carbon interstitial (C_i) in the vicinity of the Al$_2$O$_3$–4H-SiC(0001) interface, 2.8 Å into the amorphous Al2O3 from interface 1, the Si face, (0001), of 4H-SiC against Al2O3, bonded to 1 Al + 2 O at charge +2, bonded to 2 Al + 1 H + 1 O at charge -2; r2SCAN (remark: one site in one model; a metastable level in HSE06; its rebonding leaves an atom further out short of a bond; the defect moves or rebonds away from this site; the same calculation in HSE06 missed its lab check); defect level (+1/0) above E$_V$ of 4H-SiC: 0.52 eV
SiO$_2$ glass with six Si atoms per OH group (represented by Si$_{36}$O$_{75}$H$_6$), reaction Si-OH + H2S → Si-SH + H2O of one molecule with one Si-OH bond, at one 1.62 Å bond picked for a low product, with the attacked Si bonded to 4 O, and the leaving O to 1 H and 1 Si at an angle of 118° to the bond, at the transition state; r²SCAN+rVV10 (remark: the glass is a bond-switching model); imaginary vibrational frequency with the remaining glass atoms frozen: 424 1/cm; Si–O distance for the scissile bond (attacked to departing atom): 1.77 Å; Si–S distance (attacked atom to the molecule's S): 2.58 Å; distance of the transferred hydrogen atom from the molecule's sulfur atom: 1.77 Å; O(leaving)–H(transferred) distance: 1.10 Å
amorphous In-Ga-Zn-O (In:Ga:Zn = 3:2:1), H atom (neighbours Ga at 1.67 Å (which has 4 O), In at 2.05 Å (5 O); nearest O at 2.52 and 2.63 Å) at an O vacancy holding one H (charge +1; as H on metal; the missing O was bonded to 1 In, 1 Ga and 1 Zn; nearest metals Ga at 1.7 Å, In at 2.0 Å, Zn at 3.2 Å, Ga at 3.2 Å and In at 3.7 Å); HSE06 on r²SCAN geometries (remark: such values missed their lab check, which had only other elements; a learned potential made the glass; includes a lasting rearrangement of the glass); C_Q (e²qQ/h) of ²H: 0.056 MHz; η (EFG): 0.40
CuAu-ordered GaAlAs$_2$ in P-4m2, tetragonal, Ce$_{Ga}$ center, an ordered alloy, with the pure elements as reservoirs; r²SCAN with HSE06 band edges (remark: not checked against measurements); energy of defect formation with the Fermi level at the gap centre: 0.01 eV; thermodynamically stable charge state at E$_F$ = E$_{VBM}$ + E$_g$/2: 0.00 e
Mg at the interface of a Σ7 (0001) twist bicrystal of hcp Ru, substituting for Ru, 2.26 solute atoms per nm²; PBEsol + Landauer transport (remark: the same calculation in r2SCAN missed its lab check on pure metals' clean boundaries; may not be converged); solute-induced increase in specific grain boundary resistance: 0.204 fΩ m²; RA: 0.829 fΩ m²; mean electron reflection probability: 58.2 %; ballistic Landauer conductance per unit area: 0.7016 ×10¹⁵ S/m²
monoclinic hafnium oxide in P2$_1$/c, monoclinic, S$_{O}$–Ca$_{Hf}$ center, in its lowest form at each charge; HSE06 (remark: not checked against measurements); lowest eigenvalue of the elastic dipole tensor in charge state +2, with the Fermi level at the VBM (positive for lattice expansion): 16.1 eV; second-largest principal value of the elastic dipole tensor P$_{ij}$ at q = +2 with the Fermi level at the valence band edge (positive sign for expansion): 19.9 eV; P$_1$ in the +2 charge state for E$_F$ = E$_v$ (elastic dipole principal values ordered P$_1$ ≥ P$_2$ ≥ P$_3$, positive for dilatation of the crystal): 30.1 eV
hydroxylated (001) surface of anatase TiO$_2$ with 4.7 terminal OH groups per nm², C atom (in C4H12NSi; bonded to 2 H, N and C; one of 2 alike) of the adsorbed product of the step O-H* + SiH2(NEt2)2 → O-SiH2(NEt2)* + HNEt2, coverage 0.78 per nm²; HSE06 ΔSCF on r²SCAN+rVV10 geometries (remark: its lab check passed, but had no case like this; the real surface's full reconstruction is left out; the product may have lower forms); C 1s binding energy (referenced to the vacuum level of the adsorbate-free surface, calibrated to one measured line): 290.67 eV
water-induced Ge–O bond scission in aqueous Ge(SiH$_3$)$_3$-OH (a molecular model of SiGe), 3 further explicit waters, in pure water, direct path with no adduct; ωB97M-V/SMD//B3LYP-D4 (remark: this method missed its lab check); overall free-energy barrier ΔG‡ (25 °C, largest climb from the reactants or any earlier minimum): 107.4 kJ mol⁻¹; log10 of the Eyring rate constant per bond (s⁻¹) in pure water at 25 °C: -6.0
solid C6H12BNO3 (SMILES C1C[N+]23CCO[B-]2(O1)OCC3), molecular crystal, space group Pca21, 4 formula units per primitive cell; PBE0-D4//rev-vdW-DF2 (remark: the same calculation in rev-vdW-DF2 missed its lab check on differences between like compounds; the molecule's bonding changes as it leaves the crystal); sublimation energy at 0 K without ZPE: 112.3 kJ mol⁻¹; heat of sublimation at 298 K: 105.4 kJ mol⁻¹; static sublimation energy (D4 dispersion term only): 75.7 kJ mol⁻¹
CH$_3$-terminated amorphous SiO$_2$ (4.1 Si-CH$_3$ nm⁻²), O atom (in C12H28HfO4; bonded to C and Hf; one of 3 alike) of reacted Hf(OiPr)4 (split into C9H21HfO3 (on O) and C3H7O (on Si)), coverage 0.34 per nm²; r²SCAN ΔSCF on r²SCAN+rVV10 geometries (remark: not checked against measurements; one small patch, and a learned potential made the glass; other products may be lower); core-level O 1s binding-energy shift (relative to O bonded to C and Hf in gaseous Hf(OiPr)4): -0.34 eV; initial-state part of the O 1s shift (relative to O bonded to C and Hf in gaseous Hf(OiPr)4): 0.23 eV; final-state (screening) part of the O 1s shift (relative to O bonded to C and Hf in gaseous Hf(OiPr)4): -0.57 eV
single Pt adatom at a type-A step edge (square microfacet) of Hf(0001); r²SCAN+rVV10 (remark: this method missed its lab check on metal adatoms; the program warned about an electronic state; the slab's magnetism may be an artefact); E$_{ads}$ at the step foot (vs. free atom, negative = bound): -8.508 eV
B1 lead selenide, Ge$_{Pb}$ center, with the pure elements as reservoirs; HSE06 (remark: not checked against measurements); energy of defect formation with the Fermi level at the gap centre: 1.03 eV; thermodynamically stable charge state at E$_F$ = E$_{VBM}$ + E$_g$/2: 0.00 e; E$_f$(q = 0, E$_F$ = E$_{VBM}$): 1.03 eV
bare θ-TaN(0001), ending in Ta, surface Ta atom (bonded to 3 N, and to Cl of the adsorbate; level with the adsorbate-free surface's top heavy atom; one of 2 alike) beside reacted SiMe3Cl (split into C2H6Si (on Ta), CH3 (on Ta) and Cl (on Ta)), coverage 1.12 per nm²; RPBE ΔSCF on r²SCAN+rVV10 geometries (remark: its lab check passed, but had no case like this; the surface is metastable, as it has a lower form; other products may be lower); Ta 4f7/2 binding energy shift relative to the substrate peak: -0.68 eV
(Mg, W) co-doped SrHfO$_3$ perovskite (1 Mg and 1 W on Hf sites per 8 f.u.), lowest arrangement found, stress-free, space group P-1, pseudocubic axes a ≤ b ≤ c; r²SCAN+rVV10 (remark: this method missed its lab check); soft-mode frequency along the a axis: 82 1/cm; soft phonon frequency for polarization along b: 77 1/cm; frequency of the soft mode polarized along c: 136 1/cm; relative contribution of the soft mode to the lattice dielectric constant along a: 0.12; soft-mode fraction of the ionic dielectric constant along b: 0.12; fraction of the c-axis ionic permittivity due to the soft mode: 0.17
rhodium silicide in Pnma, orthorhombic, K$_{Rh}$ center, rich limits set by the pure elements or spontaneous vacancies, ignoring other compounds; r2SCAN (remark: not checked against measurements); solution energy of K under Rh-rich conditions, relative to bulk K: 6.04 eV; solution energy of K under Si-rich conditions, relative to bulk K: 4.35 eV
gas-phase dissociation Pt(CO)2(thf) → Pt(CO)(thf) + CO, thf: tetrahydrofuran; B2GP-PLYP-D3(BJ)//ωB97X-D3(BJ) (remark: not checked against measurements); BDE at 0 K: 0.83 eV
wurtzite aluminum nitride, Zr$_{Al}$–Ti$_{Al}$ center, in its lowest form at each charge; HSE06 (remark: the spin is unsure; not checked against measurements); Fermi level above E$_V$ at which the stable charge state changes between 0 and -1, for a hydrostatic volume change of -1.5%: 4.727 eV; Fermi level above E$_V$ at which the stable charge state changes between 0 and -1, for a hydrostatic volume change of +1.5%: 4.678 eV; (0/-1) charge transition level above the VBM at -2% biaxial strain in the (001) plane: 4.926 eV; (0/-1) charge transition level above the VBM at +2% biaxial strain in the (001) plane: 4.496 eV; ε(0/-1) − E$_{VBM}$ for the lowest-energy orientation under [100] uniaxial stress at -1% strain: 4.737 eV; ε(0/-1) − E$_{VBM}$ for the lowest-energy orientation under [100] uniaxial stress at +1% strain: 4.646 eV
(100) face of TiN with no adsorbed species, one impact of a neutral 5 eV H atom, incident along the normal, on a line that passes 1.08 Å from N at the top and 1.12 Å from Ti 0.2 Å below the top, slab at 0 K, at the moment of the greatest force on the projectile; r²SCAN molecular dynamics (remark: one trajectory, not a mean; leaves out the loss to the electrons, which may be larger); force experienced by the projectile: 16.7 eV/Å; projectile distance to the closest nitrogen atom: 1.09 Å; depth of the projectile relative to the highest host atom (positive below, negative above): -0.09 Å
regular Ge-Ge bond with added NH near the interface of nitrided GeO2 on Ge(001), 1.1 Å into the Ge from interface 2; TASK (remark: one site in one model; shallow levels aren't counted; a lower structure may be missing; the defect moves or rebonds away from this site); single stable charge state over the full range of E$_F$ in the Ge gap: 0.00 e
surface reaction cyclo[C(CHO)CHCHCHCH](ads) → cyclo[C(CO)CHCHCHCH](ads) + H(ads) on Rh(100); rev-vdW-DF2 (remark: this method missed its lab check); activation energy from the adsorbed reactant: 0.73 eV
hexagonal lanthanum oxide, Hf$_{La}$–Al$_{La}$ center, charge -1, atom: Hf with 5 O at 2.04 to 2.34 Å and 1 Al at 3.14 Å, part of the defect; r²SCAN ΔSCF (remark: such values missed their lab check, which had only other elements; the frozen core may make Hf's shifts 10 to 20% too large); Hf 4f core-level shift with respect to Hf_La in the +1 charge state: -1.37 eV; Hf 4f BE shift due to initial-state effects, relative to the Hf-on-La defect at q = +1: -0.66 eV; Hf 4f XPS shift due to final-state effects (referenced to hafnium substituting for lanthanum in the +1 charge state): -0.71 eV
a free-standing (112) film of 8 cation layers cut from tetragonal (P42/nmc) ZrO2, indexed on a 3.6 × 3.6 × 5.2 Å cell, with 5 H2O taken up on each face per 37 Å² cell; r²SCAN+rVV10 (remark: this method missed its lab check; the bare film is only metastable; it may have no barrier to the lower form; only metastable); total-energy change on adsorption per H$_2$O added to the pristine slab (negative if stabilizing): -1.269 eV
MoO$_2$(OH)Br + H$_2$O → MoO$_2$(OH)$_2$ + HBr protolysis transition state in the gas phase, singlet path; ωB97X-D3(BJ); absolute value of the imaginary frequency: 726 1/cm; total Hirshfeld charge of the reactant 1 fragment: -0.03 e
a-InGaO (In:Ga = 2:1), O atom (neighbours Ga at 1.89 Å (which has 4 O), Ga at 1.94 Å (4 O), In at 2.39 Å (6 O); 3.24 Å from the defect) at an O vacancy (charge 0; the missing O was bonded to 1 In and 2 Ga; nearest metals In at 1.7 Å, Ga at 1.8 Å, Ga at 2.5 Å, Ga at 3.3 Å and In at 3.4 Å), 1 eV broadening, energy scale calibrated to ZnO's measured peak; LAK with a full core hole on r²SCAN geometries (remark: such values missed their lab check; a learned potential made the glass; includes a lasting rearrangement of the glass); E$_{onset}$ (O K-edge, σ = 0.25 Mb): 531.78 eV; centre of gravity of the oxygen K-edge X-ray absorption spectrum over 528–548 eV: 538.47 eV; photon energy of the 1st of 3 absorption maxima at the oxygen K edge: 533.8 eV; O K-edge absorption peak energy (2nd of 3 peaks): 538.5 eV; O K-edge XANES peak position (peak 3 of 3): 545.0 eV